CH3I(ads) on RuAl(100) with Al termination
functional: optB88-vdW//rev-vdW-DF2
remark: the same calculation in rev-vdW-DF2 missed its lab check
adsorption energy (negative if bound): -0.53 eV
formation energy (against CH4(g), HI(g) and H2(g)): 0.10 eV

gas-phase reaction In(CF3)3 → In(CF3)2 + CF3
functional: a collision-limit estimate on ωB97M-V//PBE0-D3(BJ)
remark: not checked against measurements
log10 of an upper bound on the high-pressure rate constant in s⁻¹ (200 °C): -8.5
log10 of an upper bound on the high-pressure rate constant in s⁻¹ (300 °C): -3.8
log10 of an upper bound on the high-pressure rate constant in s⁻¹ (400 °C): -0.4

Hf0.5Zr0.5O2 (polar orthorhombic, Pca2_1) co-doped with Al on 3.12% and Y on 3.12% of cation sites, with charge-compensating vacancies on 1.56% of the O sublattice, σ = 0, Hf15Zr15AlYO63 SQS (one configuration), homogeneous P reversal through Pbcm, O anions traversing the metal planes
functional: r²SCAN+rVV10
mean travel of the anions relative to the cations: 0.746 Å
effective charge of an anion over its travel: -2.01 e

amorphous hydrogenated silicon carbonitride (a-SiCN:H) containing 21 at.% hydrogen (Si46N32C26H28 model), one Ne atom, site of lowest insertion energy in one supercell, nearest atom of the unperturbed glass 2.35 Å from its center, tightest contact Ne–H 2.38 Å, thermal motion neglected
functional: r²SCAN+rVV10
remark: the glass is a bond-switching model
harmonic wavenumber of the guest with the glass held still (highest mode): 120 cm-1
harmonic wavenumber of the guest with the glass held still (2nd highest mode): 50 cm-1
harmonic wavenumber of the guest with the glass held still (3rd highest mode): 50 cm-1

the Σ17 (410)[001] symmetric tilt grain boundary in bcc Mo
functional: PBEsol
remark: the same calculation in r2SCAN missed its lab check
grain boundary energy: 2.077 J/m²

perovskite NaTaO3, (001) film at -1% biaxial strain, space group Pnma, pseudocubic axes a ≤ b
functional: LDA
remark: the same calculation in PBEsol on the r2SCAN+rVV10 structure missed its lab check
optical permittivity along a: 5.32
optical permittivity along b: 5.32
optical permittivity along c: 5.32

gaseous Cu(C2H4)⁻, singlet, in loosely held pieces, anion of: (ethylene)copper
functional: ωB97X-D3(BJ)
Hirshfeld charge on the Cu atom: -0.89 e

bare (101) surface of anatase TiO2, ordered monolayer of the sulfonic acid C12H26O3S (R-SO3H → RSO3* + H*, R = dodecyl, H* on a surface anion), 5.17 × 10¹⁴ molecules/cm², 2 per cell
functional: rev-vdW-DF2
remark: this kind of calculation missed its lab check; such changes were mostly too negative
change in work function on coating (the step in the vacuum level, with no band bending): -0.89 eV

HF2⁻ attack on GeH2(SiH3)–H (molecular model of SiGe) in water with rupture of the Ge–H bond, 3 extra explicit H2O, [etchant] = 1 M, direct route, no adduct
functional: ωB97M-V/C-PCM//B3LYP-D4
remark: this method missed its lab check
Gibbs energy of the reactant complex relative to the separated reactants (25 °C): 38.9 kJ/mol
Gibbs energy of the transition state relative to the separated reactants (Ge-F forms, Ge-H breaks and H transfer, 25 °C): 133.1 kJ/mol
Gibbs energy of the product complex relative to the separated reactants (25 °C): 17.5 kJ/mol

bare W(110), reaction Hf(MeCp)2Me(OMe) → C14H19HfO* + H* (by C-H scission; Hf(MeCp)2Me(OMe) = methoxo(methyl)bis(methylcyclopentadienyl)hafnium) at a full inhibitor layer of bis(dimethylamino)dimethylsilane (bound by SiMe2(NMe2)2 → SiC4H12N* + C2H6N*; 1.3 per nm²), 1.48 nm² cell, gas at 10 Pa
functional: transition-state theory on r²SCAN+rVV10
remark: not checked against measurements; assumes that the H is carried off; the inhibitors move aside, over an unknown barrier; with estimated vibrations
log10 of the net rate per site in s⁻¹, ignoring competing reactions (150 °C): -8.1
log10 of the net rate per site in s⁻¹, ignoring competing reactions (250 °C): -7.4
log10 of the net rate per site in s⁻¹, ignoring competing reactions (350 °C): -6.8

Heusler LiPd2Ge
functional: RPBE + Boltzmann transport with electron-phonon scattering
remark: the same calculation in r2SCAN missed its lab check; the lattice has imaginary phonons at 295 K in one or more functionals
phonon-limited resistivity at 295 K: 17.3 μΩ cm
electron mean free path at 295 K, as ρλ over the phonon-limited resistivity: 4.75 nm

Si(100)-(2×1), with one H on each dimer atom, reaction Si-H* + Si2Cl6 → Si-Si(SiCl3)Cl2* + HCl (ligand exchange on a hydrogen-ended surface; SiCl3 = trichlorosilyl), 1.18 nm² cell
functional: transition-state theory on ωB97M-V//r²SCAN+rVV10 with a CCSD(T) cluster correction
remark: not checked against measurements
log10 of the rate constant of crossing the barrier in s⁻¹ (from the adsorbed state, 300 °C): -5.2
log10 of the rate constant of crossing the barrier in s⁻¹ (from the adsorbed state, 400 °C): -2.4

SrTiO3 (perovskite, 4 f.u.) with 1 Y-for-Ti and 1 Nb-for-Ti substitutions, lowest-energy config. found, stress = 0, SG P1, pseudocubic a ≤ b ≤ c
functional: LDA
remark: not checked against measurements
lattice constant a: 3.958 Å
lattice constant b: 3.974 Å
lattice constant c: 3.985 Å
volume per formula unit: 62.67 Å³
mean bond angle at the anions that join octahedra: 159.7 degrees
largest deviation of a cell angle from 90°: 0.2 degrees

parallel bilayer of BN in Ab Ab stacking, at 2 GPa vertical pressure, sites listed from the bottom up, capitals for anions
functional: HSE06-D3(BJ) on r²SCAN+rVV10 geometries
remark: not checked against measurements; sensitive to the layer spacing, which this method didn't relax
energy (enthalpy) relative to Ab Bc stacking: 39.66 meV per unit cell

ZrAu3 (space group Pmmn), axes a < c < b
functional: r²SCAN + Boltzmann transport with electron-phonon scattering
remark: this method missed its lab check on Hall coefficients for a constant mean free path; so anisotropic that a polycrystal's value can lie far from the mean
ordinary weak-field Hall coefficient at 295 K (negative if electron-like) (field along a): -2.36 ×10⁻¹⁰ m³/C
ordinary weak-field Hall coefficient at 295 K (negative if electron-like) (field along b): -1.15 ×10⁻¹⁰ m³/C
ordinary weak-field Hall coefficient at 295 K (negative if electron-like) (field along c): -1.42 ×10⁻¹⁰ m³/C
ordinary weak-field Hall coefficient at 295 K (negative if electron-like) (averaged over directions): -1.64 ×10⁻¹⁰ m³/C
phonon-limited Hall mobility at 295 K (from the means over directions): 5.7 cm²/(V s)

dissociative electron attachment to gas-phase GeCl(NH2) producing GeCl⁻ and NH2
functional: PBE0-D3(BJ)//ωB97X-D3(BJ)
remark: not checked against measurements
thermochemical threshold energy at 0 K: 2.35 eV

wurtzite gallium(III) nitride, Rh at the Ga position, total magnetization (μB): 2 for q = 0, 3 for q = -1
functional: DD-r²SCAN
remark: such values missed their lab check
emission width at 0 K (electron capture at charge 0): 0.46 eV
emission width at 0 K (hole capture at charge -1): 0.43 eV

isolated system of one neutral gallium atom and one neutral tin atom, lowest-energy electronic state found
functional: scalar-relativistic r²SCAN
highest occupied orbital energy (1.3 Å apart): -5.75 eV
highest occupied orbital energy (1.4 Å apart): -5.53 eV
highest occupied orbital energy (1.5 Å apart): -5.34 eV
highest occupied orbital energy (1.6 Å apart): -5.17 eV
highest occupied orbital energy (1.8 Å apart): -4.86 eV
highest occupied orbital energy (2 Å apart): -4.59 eV

amorphous SiO2 with 4.1 OH per nm², reaction [C4H12NSi]* + Mo(cht)(CO)3 → [C4H12NSi]Mo(cht)(CO)2* + CO (Mo(cht)(CO)3 = tricarbonyl(cycloheptatriene)molybdenum) at a full inhibitor layer of bis(dimethylamino)dimethylsilane (bound by SiMe2(NMe2)2 + H* → SiC4H12N* + C2H7N; 2.1 per nm²), 1.45 nm² cell, gas at 10 Pa
functional: transition-state theory on ωB97M-V//r²SCAN+rVV10
remark: not checked against measurements; from a constrained structure, not a true saddle; one patch of a glass that a learned potential made; the reference layer relaxed to a lower form; the slab has a lower form; with estimated vibrations
Arrhenius activation energy of the reaction from the adsorbed state (250 °C): 1.23 eV
log10 of the rate constant of the reaction from the adsorbed state in s⁻¹ (250 °C): 0.7
log10 of the reverse rate constant in s⁻¹ (250 °C): 9.9
log10 of the reaction probability per collision (250 °C): -9.4

gas-phase ion-pair formation e⁻ + GaH(NMe3) → GaH⁻ + NMe3⁺ + e⁻
functional: B2GP-PLYP-D3(BJ)//ωB97X-D3(BJ)
remark: not checked against measurements
thermochemical threshold energy at 0 K: 8.29 eV

scission of surface-bound CH2C into surface-bound CH2 and a carbon adatom on Rh(111)
functional: non-spin-polarized r²SCAN+rVV10//rev-vdW-DF2 in VASP
remark: the same calculation in rev-vdW-DF2 missed its lab check; these minima needn't be the lowest
forward barrier from the local minimum just before the transition state: 1.560 eV
reverse barrier from the local minimum just after the transition state: 0.989 eV

YZnSn (space group P6_3/mmc, No. 194), at the r2SCAN equilibrium geometry
functional: HSE06 + Boltzmann transport with a constant mean free path
remark: not checked against measurements
transverse orbital magnetoresistance Δρ/ρ (averaged over three axes, with field times mean free path at 100 T nm): 2.0 %
transverse orbital magnetoresistance Δρ/ρ (averaged over three axes, with field times mean free path at 1000 T nm): 55 %
longitudinal orbital magnetoresistance Δρ/ρ (averaged over three axes, with field times mean free path at 100 T nm): 0.58 %
longitudinal orbital magnetoresistance Δρ/ρ (averaged over three axes, with field times mean free path at 1000 T nm): 5.5 %

reaction cyclo[CH2CH2CH2CH2CH2]* → cyclo[CH2CH2CH2CH2CH]* + H* on Si-terminated NbSi2(10-12)
functional: harmonic transition-state theory on rev-vdW-DF2
remark: this method missed its lab check on barriers
log10 of the forward rate constant in s⁻¹ (200 °C): -0.5
log10 of the forward rate constant in s⁻¹ (300 °C): 1.6
log10 of the forward rate constant in s⁻¹ (400 °C): 3.0
log10 of the backward rate constant in s⁻¹ (300 °C, per site at unit coverages): -1.1
log10 of the reaction probability per collision from the gas (300 °C): -10.6

decomposition of chemisorbed or physisorbed TiBr3 to surface-bound TiBr2 and Br on N/Ti-terminated TiN(100)
functional: harmonic transition-state theory on rev-vdW-DF2
remark: this method missed its lab check on barriers
log10 of the forward rate constant in s⁻¹ (200 °C): 4.8
log10 of the forward rate constant in s⁻¹ (300 °C): 6.2
log10 of the forward rate constant in s⁻¹ (400 °C): 7.1
log10 of the backward rate constant in s⁻¹ (300 °C, per site at unit coverages): 10.1